| Compound | Symmetry | Functional | Remark | Highest optical phonon frequency at Γ [cm^-1] |
|---|---|---|---|---|
| Ta3W3Al2 | R32 | r2SCAN | without LO-TO splitting | 325 |